{"formula": "ordered AlP0.75As0.25", "sg": "R3m, No. 160", "case": "In on the Al site (site 3 of 4), on 1 of 16 sublattice sites", "xc": "SevenNet-l3i5 (machine-learned potential)", "substitution energy [eV]": 0.9}
{"formula": "ordered Hf0.75Ti0.25N", "sg": "Pm-3m, No. 221", "case": "vanadium on the Ti site, on 1 of 4 sublattice sites", "xc": "DFT-PBE", "remark": "doubtful: it includes the strain energy of another functional's geometry", "substitution energy [eV]": 1.7}